{"compound": "ZnBeTe2", "space_group": "P-4m2", "method": "r2SCAN+rVV10", "computed minimum direct band gap [eV]": 2.38}
{"compound": "PbHgS", "space_group": "P21/m", "method": "HSE06", "computed minimum direct band gap [eV]": 1.15, "computed Eg (with SOC) [eV]": 0.40}
{"compound": "As3Cd2PSi2", "space_group": "C2", "method": "HSE06", "computed minimum direct band gap [eV]": 1.72}
{"compound": "CaHgO2", "space_group": "R-3m", "method": "HSE06", "computed minimum direct band gap [eV]": 4.31, "computed Eg (with SOC) [eV]": 3.79, "theoretical density [g/cc]": 6.48, "energy relative to competing phases [meV atom⁻¹]": -129}
{"compound": "Zn2SeS", "space_group": "P-4m2", "method": "HSE06", "computed minimum direct band gap [eV]": 2.81, "computed Eg (with SOC) [eV]": 2.71}
{"compound": "Cu6S8Se4Sn3Zn3", "space_group": "Cm", "method": "HSE06", "computed minimum direct band gap [eV]": 1.02, "computed Eg (with SOC) [eV]": 1.01, "theoretical density [g/cc]": 4.91, "energy relative to competing phases [meV atom⁻¹]": 9}
{"compound": "Cu2O5S2Sc2Sr3", "space_group": "I4/mmm", "method": "PBE0", "computed minimum direct band gap [eV]": 3.76, "theoretical density [g/cc]": 4.82, "energy relative to competing phases [meV atom⁻¹]": 21, "experimental value": "band gap 3.14 eV (undoped)"}
{"compound": "CaGeO3", "space_group": "Cmcm", "method": "HSE06", "computed minimum direct band gap [eV]": 4.53, "computed Eg (with SOC) [eV]": 4.53}
{"compound": "La3RhO6", "space_group": "R-3", "method": "HSE06", "computed minimum direct band gap [eV]": 3.32}
{"compound": "Sr-åkermanite (distrontium magnesium disilicate)", "method": "HSE06", "computed minimum direct band gap [eV]": 6.62}
{"compound": "YSc3O6", "space_group": "Ia-3", "method": "HSE06", "computed minimum direct band gap [eV]": 5.47}
{"compound": "SVPO", "space_group": "C2/m", "method": "HSE06", "computed minimum direct band gap [eV]": 3.34}
{"compound": "SrMg2Ga2N4", "space_group": "Cm", "method": "HSE06", "computed minimum direct band gap [eV]": 3.01, "computed Eg (with SOC) [eV]": 3.00, "theoretical density [g/cc]": 4.78, "energy relative to competing phases [meV atom⁻¹]": -24, "experimental value": "SrMg2Ga2N4 (tetragonal, I4/m): density 4.77 g/cm³ (173 K, calculated from X-ray cell)"}
{"compound": "Cd3HgMg8S12", "space_group": "P1", "method": "r2SCANh", "computed minimum direct band gap [eV]": 3.33, "computed Eg (with SOC) [eV]": 3.32, "theoretical density [g/cc]": 3.29, "energy relative to competing phases [meV atom⁻¹]": 24}
{"compound": "cadmoindite (cadmium thioindate)", "method": "HSE06", "computed minimum direct band gap [eV]": 2.35, "computed Eg (with SOC) [eV]": 2.22, "experimental value": "smallest direct gap 2.62 eV (300 K, absorption), band gap 2.3 eV (spinel)"}
{"compound": "K3AlF6", "space_group": "Fm-3m", "method": "HSE06", "computed minimum direct band gap [eV]": 8.83}
{"compound": "GaAlSb2", "space_group": "P-4m2", "method": "HSE06", "computed minimum direct band gap [eV]": 1.22, "computed Eg (with SOC) [eV]": 0.84}
{"compound": "Ag2F6Hf", "space_group": "P-62m", "method": "HSE06", "computed minimum direct band gap [eV]": 4.59, "computed Eg (with SOC) [eV]": 4.34}
{"compound": "CsCuTe3", "space_group": "C2/c", "method": "HSE06", "computed minimum direct band gap [eV]": 1.08, "computed Eg (with SOC) [eV]": 0.91, "theoretical density [g/cc]": 5.17, "energy relative to competing phases [meV atom⁻¹]": 45}
{"compound": "CuGePS", "space_group": "Pca2_1", "method": "HSE06", "computed minimum direct band gap [eV]": 1.57, "computed Eg (with SOC) [eV]": 1.26}
{"compound": "orthorhombic ZnGeN2", "space_group": "Pna21", "method": "HSE06", "computed minimum direct band gap [eV]": 3.30, "experimental value": "band gap 3.2 eV"}
{"compound": "Ba3O9Sb2Zn", "space_group": "P6_3/mmc", "method": "HSE06", "computed minimum direct band gap [eV]": 4.09}
{"compound": "CdGaSSb", "space_group": "R3m", "method": "HSE06", "computed minimum direct band gap [eV]": 0.91, "computed Eg (with SOC) [eV]": 0.69}
{"compound": "Se4SiZn2", "space_group": "I-42m", "method": "HSE06", "computed minimum direct band gap [eV]": 3.21, "computed Eg (with SOC) [eV]": 3.03, "theoretical density [g/cc]": 4.63, "energy relative to competing phases [meV atom⁻¹]": 22}